Calculated properties

Calculations on an O atom (bonded to 1 In and 2 Zn; 3.50 Å from the defect) at an O vacancy holding one H (charge -1; as H on metal; the missing O was bonded to 1 Ga and 3 Zn; nearest metals Zn at 2.0 Å, Ga at 2.2 Å, Zn at 2.5 Å, Zn at 2.5 Å and Zn at 2.7 Å) in a-InGaZnO4 at a low density of 5.53 g/cm³ with LAK on r2SCAN geometries (remark: such values missed their lab check; a learned potential made the glass; it may ionize in a larger cell; metals trap two of the electrons, and in HSE06 such forms are almost never as stable as charge +1; the sign means little, as η is near 1) yield a quadrupole coupling C_Q of ¹⁷O of 4.28 MHz.